| Compound | Case | Method | Remark | log10 of the uptake rate on oxidised W over that on SiOCH at 150 °C | log10 of the uptake rate on oxidised W over that on SiOCH at 250 °C | log10 of the uptake rate on oxidised W over that on SiOCH at 350 °C |
|---|---|---|---|---|---|---|
| amorphous WO3 with 4.1 OH per nm² (a model of tungsten's native oxide) versus methylated amorphous SiO2 (a model of SiOCH), with 2.8 Si-CH3 and 1.4 OH per nm² | initial uptake of bis(ethylcyclopentadienyl)ruthenium after the inhibitor bis(dimethylamino)dimethylsilane (100 Pa; a full layer wherever it stays), P_prec = 10 Pa | transition-state theory on r2SCAN+rVV10 (no better than guessing on published processes) | this method missed its lab check on sticking probabilities; first steps on ideal surfaces, not a film's selectivity; one patch of a glass that a learned potential made; the slab may have a lower form; this approach missed its lab check on selectivity; uptake on SiOCH may be too high; uptake on oxidised W may be too low | -25.9 | -22.0 | -19.2 |